First-principles data

Calculations on neighbouring Si_B + V_N pair in unsupported monolayer h-BN with rev-vdW-DF2 (remark: a lower bound, as the guest's own compounds aren't counted; not checked against measurements) yield an E_form of the neutral defect, B-rich, Si reference: diamond-structure bulk of 4.62 eV and an E_form of the neutral defect, N-rich, Si reference: diamond-structure bulk of 4.62 eV.

Calculations on Hf-for-W substitution in a freestanding 2H-phase WS2 monolayer with rev-vdW-DF2 (remark: not checked against measurements) yield a neutral defect formation energy referenced to hcp Hf and bcc W of -0.35 eV.

With HSE06, we obtain for free-standing phosphorene monolayer with I at one P site (remark: depends on the cell's size; not checked against measurements) a formation energy when neutral (from solid I and black P) of 1.37 eV and a formation energy when neutral (with P from the monolayer itself and the rest from the elements) of 1.38 eV.

With rev-vdW-DF2, we obtain for Zr-site Cr in free-standing 1T-ZrS2 single layer (remark: depends on the cell's size; a lower bound, as the guest's own compounds aren't counted; not checked against measurements) a neutral defect formation energy (Zr-rich, Cr from bcc Cr) of 3.91 eV and a neutral defect formation energy (S-rich, Cr from bcc Cr) of -0.79 eV.

With rev-vdW-DF2, we obtain for O_ad on free-standing puckered single-layer GeS (remark: the same atoms are lower as another defect; depends on the cell's size; not checked against measurements) a neutral defect formation energy referenced to O2 gas of -1.30 eV.

Calculations on Pt-site Co in free-standing 1T-PtS2 single layer with rev-vdW-DF2 (remark: a lower bound, as the guest's own compounds aren't counted; not checked against measurements) yield a formation enthalpy of the neutral defect, ΔH_f(q = 0), Pt-rich, Co chemical potential set by hcp Co of 0.71 eV and a formation enthalpy of the neutral defect, ΔH_f(q = 0), S-rich, Co chemical potential set by hcp Co of -0.28 eV.

Calculations on free-standing 2H-MoTe2 monolayer with an adsorbed Mo atom with HSE06 (remark: the same atoms are lower as another defect; not checked against measurements) yield a neutral defect formation energy referenced to bcc Mo of 4.61 eV, an E^f(q = 0) at the Mo-rich limit of 4.61 eV and an E^f(q = 0) at the Te-rich limit of 5.61 eV.

Calculations on Pd-for-W substitution in a freestanding 2H-phase WSe2 monolayer with rev-vdW-DF2 (remark: not checked against measurements) yield a neutral formation energy relative to fcc Pd and bcc W of 3.60 eV.

With HSE06, we obtain for Ti-for-Se substitution in a freestanding 2H-phase MoSe2 monolayer (remark: not checked against measurements) a formation energy when neutral (from hcp Ti and solid Se) of 2.37 eV.

Calculations on Pd adatom on a freestanding InSe monolayer with rev-vdW-DF2 (remark: not checked against measurements) yield a formation energy of the neutral defect relative to bulk fcc Pd of 1.17 eV.

Calculations on In-for-Mo substitution in a freestanding 2H-phase MoS2 monolayer with HSE06 (remark: not checked against measurements) yield a formation energy when neutral (from solid In and bcc Mo) of 5.67 eV.

With HSE06, we obtain for Se-site Cl in free-standing 1T-ZrSe2 single layer (remark: depends on the cell's size; not checked against measurements) an E_f(q = 0), Cl2 gas and solid Se references of -0.42 eV.